According to r2SCAN, Mg2Rh (space group I4/mmm) has a net magnetic moment of 0.00 μB per atom.
At the r2SCAN+rVV10 level, Li8As2Se (space group R-3m) shows a net magnetic moment of 0.00 μB per atom.
At the r2SCAN level, C15 CaIr2 shows a net magnetic moment of 0.15 μB per atom.
At the HSE06 level, LaTa(PO4)2(SO4) (space group Cc) shows a net magnetic moment of 0.00 μB per atom.